Simulation summary

Compound	System	Functional	Remark	Result
CH3NCH2 adsorbed on Al-terminated γ-TiAl(110)	-	rev-vdW-DF2	this method missed its lab check	adsorption energy E_ads (negative = bound) -1.55 eV; ΔEf (vs. CH4(g), NH3(g), H2(g)) 1.56 eV
HCl(ads) on O-precovered Mo(110) with an O areal density of 10.7 × 10^14 cm⁻²	supercell area of 1.12 nm²	RPBE//rev-vdW-DF2	the same calculation in rev-vdW-DF2 missed its lab check on clean surfaces; an adsorbed state may be short-lived; the layer has a lower arrangement that the search missed	adsorption energy E_ads (negative = bound) -0.07 eV
bare m-HfO2(-111) with adsorbed ClF3	non-dissociative adsorption, θ = 0.76 nm⁻²	r2SCAN+rVV10	not checked against measurements; at best metastable, as a reacted form is lower in r2SCAN+rVV10	adsorption energy (negative if bound) -1.88 eV
BH3 adsorbed on Si(100)-(2×1), with one H on each dimer atom	coverage 0.85 per nm², intact	RPBE-D3//r2SCAN+rVV10	not checked against measurements; counts from the monomer, though the vapour can be largely dimers	adsorption energy (negative if bound) -0.78 eV
pyridine adsorbed on amorphous Al2O3 with 7.2 OH per nm²	non-dissociative adsorption, θ = 0.90 nm⁻²	ωB97M-V//r2SCAN+rVV10	not checked against measurements; one small patch, and a learned potential made the glass; the surface is metastable, as it has a lower form	adsorption energy (negative if bound) -1.48 eV
C2H2/C49-TiSi2(021) (Si-terminated, a < c < b)	-	optB88-vdW//rev-vdW-DF2	the same calculation in rev-vdW-DF2 missed its lab check	adsorption energy E_ads (negative = bound) -2.34 eV; formation energy with CH4(g) and H2(g) as reference states 2.09 eV
SiClF3 adsorbed on Si-terminated PtSi(011) (axes b < a < c)	-	r2SCAN+rVV10//rev-vdW-DF2	the same calculation in rev-vdW-DF2 missed its lab check	adsorption energy E_ads (negative = bound) -0.32 eV; formation energy relative to HF(g), SiH4(g), HCl(g) and H2(g) -5.30 eV
B(OEt)3 adsorbed on α-cristobalite SiO2(101) with 4.9 single silanols per nm²	non-dissociative adsorption, θ = 0.61 nm⁻²	HSE06-D3//r2SCAN+rVV10	the same calculation in r2SCAN+rVV10 missed its lab check	adsorption energy (negative if bound) -1.03 eV
SiPh(OMe)3 adsorbed on amorphous Si2N2O with 1.7 NH2, 3.4 OH and 3.4 NH per nm²	non-dissociative adsorption, θ = 0.85 nm⁻²	RPBE-D3//r2SCAN+rVV10	not checked against measurements; one small patch, and a learned potential made the glass; the surface is metastable, as it has a lower form	adsorption energy (negative if bound) -1.00 eV
Rh(C2H4)2(acac) adsorbed on Rh(111) precovered with 23.5 B per nm²	1.57 nm² cell, acac: acetylacetonate	optB88-vdW//rev-vdW-DF2	the same calculation in rev-vdW-DF2 missed its lab check on clean surfaces; an adsorbed state may be short-lived; the layer has a lower arrangement that the search missed; the search may have missed a lower arrangement of the layer	adsorption energy E_ads (negative = bound) -2.10 eV
adsorbed RuO4 on hydroxylated hexagonal-phase La2O3(0001) with a hydroxyl density of 10.0 OH nm⁻²	non-dissociative adsorption, θ = 0.83 nm⁻²	RPBE-D3//r2SCAN+rVV10	not checked against measurements; its spin isn't that in which it was relaxed; one of several forms of this termination; the surface is metastable, as it has a lower form	adsorption energy (negative if bound) -0.75 eV
CH3Cl adsorbed on Si-terminated tetragonal MoSi2(112)	-	RPBE//rev-vdW-DF2	the same calculation in rev-vdW-DF2 missed its lab check	adsorption energy E_ads (negative = bound) 0.07 eV; ΔEf (vs. CH4(g), HCl(g), H2(g)) 1.00 eV
Si2Cl6 on p(2×2)-O/Ir(111), 0.25 ML O in fcc hollows	non-dissociative adsorption, θ = 0.98 nm⁻²	rev-vdW-DF2	not checked against measurements; at best metastable, as a reacted form is lower in r2SCAN+rVV10	adsorption energy (negative if bound) -0.73 eV
InMe3 adsorbed on Si0.5Ge0.5(100)-(2×1), with one H on each dimer atom	non-dissociative adsorption, θ = 0.82 nm⁻²	RPA@PBEsol//r2SCAN+rVV10	not checked against measurements; one random arrangement of the alloy; at best metastable, as a reacted form is lower in r2SCAN+rVV10	adsorption energy (negative if bound) -0.42 eV
surface-bound CH2CO on silicon-terminated CoSi2(111)	-	rev-vdW-DF2	this method missed its lab check	adsorption energy E_ads (negative = bound) -1.72 eV; ΔEf (vs. CH4(g), H2O(g), H2(g)) 2.15 eV
HBr on an otherwise clean Co(0001) surface	non-dissociative adsorption, θ = 1.19 nm⁻²	rev-vdW-DF2	the same calculation in r2SCAN+rVV10 missed its lab check; at best metastable, as a reacted form is lower in r2SCAN+rVV10	adsorption energy (negative if bound) -0.31 eV
SiH2(NEt2)2 adsorbed on bare MgO(100)	non-dissociative adsorption, θ = 0.57 nm⁻²	HSE06-D3//r2SCAN+rVV10	not checked against measurements	adsorption energy (negative if bound) -2.41 eV
HBr adsorbed on the Mo/N-terminated (001) surface of β-Mo2N	-	optB88-vdW//rev-vdW-DF2	the same calculation in rev-vdW-DF2 missed its lab check; some starts fell apart, so it may be short-lived	adsorption energy E_ads (negative = bound) -0.58 eV
Al(C2H5)2Cl adsorbed on Al/Co-terminated CoAl(110)	-	RPBE//rev-vdW-DF2	the same calculation in rev-vdW-DF2 missed its lab check	adsorption energy E_ads (negative = bound) -0.40 eV; reaction energy to form it from solid aluminum and gaseous CH4, HCl and H2 1.74 eV
acetylacetone (enol) adsorbed on a free monolayer of h-BN	coverage 0.74 per nm², intact	HSE06-D3//r2SCAN+rVV10	not checked against measurements	adsorption energy (negative if bound) -0.53 eV
TiN(111) with 1 ML NH on the next N sites and adsorbed HCHO	non-dissociative adsorption, θ = 1.08 nm⁻²	rev-vdW-DF2	not checked against measurements; an idealized termination	adsorption energy (negative if bound) -0.23 eV
H2 on clean InP(110)	non-dissociative adsorption, θ = 0.68 nm⁻²	rev-vdW-DF2//r2SCAN+rVV10	the same calculation in r2SCAN+rVV10 missed its lab check	adsorption energy (negative if bound) -0.07 eV
adsorbed NbCl5 on an unsupported MoS2 monolayer	non-dissociative adsorption, θ = 0.72 nm⁻²	rev-vdW-DF2//r2SCAN+rVV10	not checked against measurements	adsorption energy (negative if bound) -0.44 eV
CH3NH2 adsorbed on Ru(10-15)	-	r2SCAN+rVV10//rev-vdW-DF2	the same calculation in rev-vdW-DF2 missed its lab check	adsorption energy E_ads (negative = bound) -1.72 eV; ΔEf (vs. CH4(g), NH3(g), H2(g)) -0.57 eV